Simulation summary

BaTa<sub>3</sub>Zn<sub>5</sub> (P-3m1)
functional: DFT (r2SCAN)
remark: the magnetic order is undecided
max. atomic moment: 0.12 Bohr magnetons
saturation magnetization: 0.00 T
magnitude of the spin polarisation P at the Fermi energy: 4 %

Nd<sub>2</sub>Cu<sub>3</sub>O<sub>6</sub> (C2/m)
functional: r2SCAN+U
remark: 4f moments left out
max. atomic moment: 0.61 Bohr magnetons
saturation magnetization: 0.00 T
energy gain of the FM state over the most stable alternative spin configuration: -48 meV per magnetic atom

CdFe<sub>4</sub>V<sub>2</sub>O<sub>12</sub> (R3m)
functional: r2SCAN+U
max. atomic moment: 3.80 Bohr magnetons
saturation magnetization: 0.00 T
energy gain of the FM state over the most stable alternative spin configuration: -215 meV per magnetic atom

MoMn<sub>3</sub>C (P4/mmm)
functional: DFT (r2SCAN)
max. atomic moment: 4.05 Bohr magnetons
saturation magnetization: 0.54 T
magnitude of the spin polarisation P at the Fermi energy: 70 %
energy gain of the FM state over the most stable alternative spin configuration: -278 meV per magnetic atom

Co<sub>2</sub>CuGe<sub>3</sub> (Pnma)
functional: DFT (r2SCAN)
remark: the magnetic order is undecided
max. atomic moment: 0.23 Bohr magnetons
saturation magnetization: 0.06 T
magnitude of the spin polarisation P at the Fermi energy: 0.00 %
energy gain of the FM state over the most stable alternative spin configuration: 1 meV per magnetic atom

Ga3Al10O17 (R-3m)
functional: DFT (r2SCAN)
remark: the magnetic order is undecided
max. atomic moment: 0.11 Bohr magnetons
saturation magnetization: 0.04 T
magnitude of the spin polarisation P at the Fermi energy: 90 %

CaTaWC (Amm2)
functional: DFT (r2SCAN)
max. atomic moment: 0.07 Bohr magnetons
saturation magnetization: 0.01 T
magnitude of the spin polarisation P at the Fermi energy: 8 %
energy gain of the FM state over the most stable alternative spin configuration: 60 meV per magnetic atom

Ni<sub>2</sub>Sn<sub>3</sub>O<sub>8</sub> (R-3m)
functional: r2SCAN+U
max. atomic moment: 1.72 Bohr magnetons
saturation magnetization: 0.00 T
energy gain of the FM state over the most stable alternative spin configuration: -71 meV per magnetic atom